{"compound": "aqueous cleavage of the Si-O bond of Si(OH)3-OSO2OH (a cluster model of SiO2 in sulfuric acid) by water (helped by NH3)", "system": "3 further explicit waters, etchant at 1 mol/L, associative path", "method": "ωB97M-V/C-PCM//B3LYP-D4", "remark": "this method missed its lab check; the change with temperature is unreliable", "base-10 logarithm of the per-bond Eyring rate in s⁻¹ at 80 °C and an etchant concentration of 1 mol L⁻¹": 5.9}
{"compound": "the aqueous cleavage of the Ge-Si bond of GeH2(SiH3)-SiH3 (a cluster model of SiGe) by F⁻", "system": "6 further explicit waters, etchant at 1 mol/L, direct path with no adduct", "method": "PBE0-D3(BJ)/SMD//B3LYP-D4", "remark": "this method missed its lab check; the change with temperature is unreliable; rough, as its top isn't a saddle; ωB97M-V's barriers for Ge and SiGe are far above those from measured etch rates", "base-10 logarithm of the per-bond Eyring rate in s⁻¹ at 80 °C and an etchant concentration of 1 mol L⁻¹": -13.3}
{"compound": "aqueous-phase Ti–O bond breaking by the OH⁻ anion in titanium silicate modeled by the Ti(OSiH₃)₂(OH)-OSiH₃ cluster", "system": "3 further explicit waters, etchant at 1 mol/L, hydrolysis", "method": "LC-ωPBE-D3(BJ)/SMD//B3LYP-D4", "remark": "this method missed its lab check; the change with temperature is unreliable; the metal has fewer neighbors than in many solids, so may react far more easily than its film; the metal may hold too few waters; ωB97M-V's barriers on metals are below measured ones; forms with a further bridge, which can be much lower, were left out", "base-10 logarithm of the per-bond Eyring rate in s⁻¹ at 80 °C and an etchant concentration of 1 mol L⁻¹": 8.4}
{"compound": "H₃PO₄ attack on an Y(OH)F(H₂O)-OY(OH)₂(H₂O) cluster representing Y₂O₃ with Y–O bond rupture in aqueous medium", "system": "3 further explicit waters, etchant at 1 mol/L, a path on which the metal first binds the new group", "method": "ωB97M-V/C-PCM//B3LYP-D4", "remark": "this method missed its lab check; the change with temperature is unreliable; the vibrations don't confirm a saddle; the metal has fewer neighbors than in many solids, so may react far more easily than its film; the metal may hold too few waters; ωB97M-V's barriers on metals are below measured ones; forms with a further bridge, which can be much lower, were left out", "base-10 logarithm of the per-bond Eyring rate in s⁻¹ at 80 °C and an etchant concentration of 1 mol L⁻¹": 2.4, "base-10 logarithm of the per-bond Eyring rate in s⁻¹ at 160 °C and an etchant concentration of 1 mol L⁻¹": 4.1}
{"compound": "Ge–Si bond cleavage in GeH₂(OH)-SiH₃ (SiGe cluster model) by HF₂⁻ and NH₄⁺ in aqueous solution", "system": "3 further explicit waters, etchant at 1 mol/L, its parts already together, direct path with no adduct", "method": "r2SCAN-D4/SMD//B3LYP-D4", "remark": "this method missed its lab check; the change with temperature is unreliable; ωB97M-V's barriers for Ge and SiGe are far above those from measured etch rates", "log10 of the Eyring rate constant per bond (s⁻¹) at 80 °C and 1 M preassociated etchant": -9.7}
{"compound": "the aqueous cleavage of the Si-O bond of Si(OH)-O at a corner of the cube Si8O12, whose other corners bear H (a cluster model of SiO2) by F⁻", "system": "3 further explicit waters, etchant at 1 mol/L, associative path", "method": "PBE0-D3(BJ)/SMD//B3LYP-D4", "remark": "this method missed its lab check; the change with temperature is unreliable", "base-10 logarithm of the per-bond Eyring rate in s⁻¹ at 80 °C and an etchant concentration of 1 mol L⁻¹": 1.0}
{"compound": "Ge–Si bond cleavage in GeH₃-SiH₃ (SiGe cluster model) by OH⁻ and N(CH₃)₄⁺ in aqueous solution", "system": "3 further explicit waters, etchant at 1 mol/L, its parts already together, direct path with no adduct", "method": "r2SCAN-D4/SMD//B3LYP-D4", "remark": "this method missed its lab check; the change with temperature is unreliable; ωB97M-V's barriers for Ge and SiGe are far above those from measured etch rates", "log10 of the Eyring rate constant per bond (s⁻¹) at 80 °C and 1 M preassociated etchant": -4.6}
{"compound": "aqueous cleavage of the Si-O bond of Si(C(CH3)3)(CH3)2-OSiH3 (a cluster model of a silylated oxide or low-k film) by water (helped by H3PO4)", "system": "3 further explicit waters, etchant at 1 mol/L, direct path with no adduct", "method": "r2SCAN-D4/SMD//B3LYP-D4", "remark": "this method missed its lab check; the change with temperature is unreliable", "base-10 logarithm of the per-bond Eyring rate in s⁻¹ at 80 °C and an etchant concentration of 1 mol L⁻¹": -7.1, "base-10 logarithm of the per-bond Eyring rate in s⁻¹ at 160 °C and an etchant concentration of 1 mol L⁻¹": -5.3}
{"compound": "splitting of the Ti–N bond of TiF₃-NHTi(OH)₃ (a molecular model of the oxidised surface of titanium nitride) on reaction with HCl in water", "system": "3 further explicit waters, etchant at 1 mol/L, its parts already together, a path on which the metal first binds the new group", "method": "LC-ωPBE-D3(BJ)/SMD//B3LYP-D4", "remark": "this method missed its lab check; the change with temperature is unreliable; the metal has fewer neighbors than in many solids, so may react far more easily than its film; the metal may hold too few waters; ωB97M-V's barriers on metals are below measured ones; forms with a further bridge, which can be much lower, were left out", "log10 of the Eyring rate constant per bond (s⁻¹) at 80 °C and 1 M preassociated etchant": 6.3}
{"compound": "HBr attack on a Zn(OH)(H₂O)₂-SH cluster representing ZnS with Zn–S bond rupture in aqueous medium", "system": "3 further explicit waters, etchant at 1 mol/L, its parts already together, direct path with no adduct", "method": "ωB97M-V/C-PCM//B3LYP-D4", "remark": "this method missed its lab check; the change with temperature is unreliable; the metal has fewer neighbors than in many solids, so may react far more easily than its film; the metal may hold too few waters; ωB97M-V's barriers on metals are below measured ones", "log10 of the Eyring rate constant per bond (s⁻¹) at 80 °C and 1 M preassociated etchant": 5.1}
{"compound": "wet acid-etch step hydrolysing the In-O bond of In(OH)₂(H₂O)-OSi(OH)₃, a cluster model of In silicate, with H₃O⁺ in water", "system": "3 further explicit waters, etchant at 1 mol/L, hydrolysis", "method": "ωB97M-V/C-PCM//B3LYP-D4", "remark": "this method missed its lab check; the change with temperature is unreliable; a lower path may exist; the metal has fewer neighbors than in many solids, so may react far more easily than its film; the metal may hold too few waters; ωB97M-V's barriers on metals are below measured ones; forms with a further bridge, which can be much lower, were left out", "base-10 logarithm of the per-bond Eyring rate in s⁻¹ at 80 °C and an etchant concentration of 1 mol L⁻¹": 5.9, "base-10 logarithm of the per-bond Eyring rate in s⁻¹ at 160 °C and an etchant concentration of 1 mol L⁻¹": 7.0}
{"compound": "F⁻(aq) with NH₄⁺(aq) cleaving the Si-Si bond of Si(OH)₂-Si on an edge of a ten-atom silicon cluster capped with H modelling a (100) surface", "system": "3 further explicit waters, etchant at 1 mol/L, its parts already together, associative path", "method": "r2SCAN-D4/SMD//B3LYP-D4", "remark": "this method missed its lab check; the change with temperature is unreliable", "log10 of the Eyring rate constant per bond (s⁻¹) at 80 °C and 1 M preassociated etchant": 6.0}
{"compound": "H₃PO₄-assisted hydrolysis of the Si–H bond of the silicon cluster model Si(SiH₃)₂F-H in aqueous solution", "system": "3 further explicit waters, etchant at 1 mol/L, associative path", "method": "PBE0-D3(BJ)/SMD//B3LYP-D4", "remark": "this method missed its lab check; the change with temperature is unreliable", "base-10 logarithm of the per-bond Eyring rate in s⁻¹ at 80 °C and an etchant concentration of 1 mol L⁻¹": -0.9, "base-10 logarithm of the per-bond Eyring rate in s⁻¹ at 160 °C and an etchant concentration of 1 mol L⁻¹": -0.2}
{"compound": "the aqueous oxidation of the Si-Si bond of SiHF-Si on an edge of a ten-atom cage cut from silicon and capped with H, as on a (100) face (a cluster model of silicon) by H2O2 with HCl", "system": "3 further explicit waters, etchant at 1 mol/L, its parts already together, one-step oxidation", "method": "LC-ωPBE-D3(BJ)/SMD//B3LYP-D4", "remark": "this method missed its lab check; the change with temperature is unreliable", "log10 of the Eyring rate constant per bond (s⁻¹) at 80 °C and 1 M preassociated etchant": -3.9}
{"compound": "zirconium silicate model compound SiF₃-OZr(OH)₃ undergoing Si–O cleavage by HF in aqueous medium", "system": "3 further explicit waters, etchant at 1 mol/L, associative path", "method": "PBE0-D3(BJ)/SMD//B3LYP-D4", "remark": "this method missed its lab check; the change with temperature is unreliable; the metal has fewer neighbors than in many solids, so may react far more easily than its film; the metal may hold too few waters; forms with a further bridge, which can be much lower, were left out", "base-10 logarithm of the per-bond Eyring rate in s⁻¹ at 80 °C and an etchant concentration of 1 mol L⁻¹": 6.8}
{"compound": "HCl attack on a VO(OH)₂-OVO(OH)₂ cluster representing V₂O₅ with V–O bond rupture in aqueous medium", "system": "3 further explicit waters, etchant at 1 mol/L, its parts already together, a path on which the metal first binds the new group", "method": "LC-ωPBE-D3(BJ)/SMD//B3LYP-D4", "remark": "this method missed its lab check; the change with temperature is unreliable; the metal has fewer neighbors than in many solids, so may react far more easily than its film; the metal may hold too few waters; ωB97M-V's barriers on metals are below measured ones; forms with a further bridge, which can be much lower, were left out", "log10 of the Eyring rate constant per bond (s⁻¹) at 80 °C and 1 M preassociated etchant": 3.8}
{"compound": "aqueous Si-Ge scission with the HF/H₃O⁺ pair as the etchant (Si(GeH₃)₂(OH)-GeH₃ cluster for SiGe)", "system": "3 further explicit waters, etchant at 1 mol/L, its parts already together, associative path", "method": "PBE0-D3(BJ)/SMD//B3LYP-D4", "remark": "this method missed its lab check; the change with temperature is unreliable; ωB97M-V's barriers for Ge and SiGe are far above those from measured etch rates", "log10 of the Eyring rate constant per bond (s⁻¹) at 80 °C and 1 M preassociated etchant": -5.1}
{"compound": "the aqueous cleavage of the Si-O bond of Si(CH3)(OH)2-OSiH3 (a cluster model of a low-k organosilicate) by F⁻", "system": "1 further explicit water, etchant at 1 mol/L, associative path", "method": "r2SCAN-D4/SMD//B3LYP-D4", "remark": "this method missed its lab check; the change with temperature is unreliable; with so few waters the barrier may be far off", "base-10 logarithm of the per-bond Eyring rate in s⁻¹ at 80 °C and an etchant concentration of 1 mol L⁻¹": 6.6}
{"compound": "HF₂⁻-induced splitting of Si(OH)₃-N(CH₃)SiH₃ (SiCN model cluster) at its Si–N bond under aqueous conditions", "system": "3 further explicit waters, etchant at 1 mol/L, associative path", "method": "r2SCAN-D4/SMD//B3LYP-D4", "remark": "this method missed its lab check; the change with temperature is unreliable; ωB97M-V's Si-N barriers are far below those from measured etch rates", "base-10 logarithm of the per-bond Eyring rate in s⁻¹ at 80 °C and an etchant concentration of 1 mol L⁻¹": 4.8}
{"compound": "H₃PO₄ attack on a Ti(OH)₃-OTi(OH)₃ cluster representing TiO₂ with Ti–O bond rupture in aqueous medium", "system": "1 further explicit water, etchant at 1 mol/L, a path on which the metal first binds the new group", "method": "r2SCAN-D4/SMD//B3LYP-D4", "remark": "this method missed its lab check; the change with temperature is unreliable; rough, as its top isn't a saddle; B3LYP-D4 and ωB97M-V disagree, so the saddle may be misplaced; the metal has fewer neighbors than in many solids, so may react far more easily than its film; the metal may hold too few waters; ωB97M-V's barriers on metals are below measured ones; forms with a further bridge, which can be much lower, were left out", "base-10 logarithm of the per-bond Eyring rate in s⁻¹ at 80 °C and an etchant concentration of 1 mol L⁻¹": 5.9, "base-10 logarithm of the per-bond Eyring rate in s⁻¹ at 160 °C and an etchant concentration of 1 mol L⁻¹": 7.0}
{"compound": "attack of H₃PO₄(aq) that breaks the Si–N bond of SiF₃-NHSiH₃ (a cluster representing silicon nitride)", "system": "no further explicit waters, etchant at 1 mol/L, associative path", "method": "r2SCAN-D4/SMD//B3LYP-D4", "remark": "this method missed its lab check; the change with temperature is unreliable; ωB97M-V's Si-N barriers are far below those from measured etch rates", "base-10 logarithm of the per-bond Eyring rate in s⁻¹ at 80 °C and an etchant concentration of 1 mol L⁻¹": 7.4, "base-10 logarithm of the per-bond Eyring rate in s⁻¹ at 160 °C and an etchant concentration of 1 mol L⁻¹": 6.9}
{"compound": "F⁻-mediated splitting of Ti(OH)₃-OTi(OH)₃ (TiO₂ model cluster) at its Ti–O bond under aqueous conditions", "system": "4 further explicit waters, etchant at 1 mol/L, a path on which the metal first binds the new group", "method": "PBE0-D3(BJ)/SMD//B3LYP-D4", "remark": "this method missed its lab check; the change with temperature is unreliable; the metal has fewer neighbors than in many solids, so may react far more easily than its film; the metal may hold too few waters; ωB97M-V's barriers on metals are below measured ones; forms with a further bridge, which can be much lower, were left out", "base-10 logarithm of the per-bond Eyring rate in s⁻¹ at 80 °C and an etchant concentration of 1 mol L⁻¹": 5.6}
{"compound": "the aqueous cleavage of the Si-O bond of Si(OSiH3)3-OH (a cluster model of SiO2) by HO2⁻ (keeping its O-O bond)", "system": "3 further explicit waters, etchant at 1 mol/L, associative path", "method": "r2SCAN-D4/SMD//B3LYP-D4", "remark": "this method missed its lab check", "base-10 logarithm of the per-bond Eyring rate in s⁻¹ at 25 °C and an etchant concentration of 1 mol L⁻¹": 0.6}
{"compound": "the aqueous cleavage of the In-Sb bond of In(OH)2(H2O)-SbH2 (a cluster model of InSb) by acid hydrolysis with H3O⁺", "system": "3 further explicit waters, etchant at 1 mol/L, hydrolysis", "method": "r2SCAN-D4/SMD//B3LYP-D4", "remark": "this method missed its lab check; the change with temperature is unreliable; the metal has fewer neighbors than in many solids, so may react far more easily than its film; the metal may hold too few waters; ωB97M-V's barriers on metals are below measured ones", "base-10 logarithm of the per-bond Eyring rate in s⁻¹ at 80 °C and an etchant concentration of 1 mol L⁻¹": -5.8, "base-10 logarithm of the per-bond Eyring rate in s⁻¹ at 160 °C and an etchant concentration of 1 mol L⁻¹": -2.7}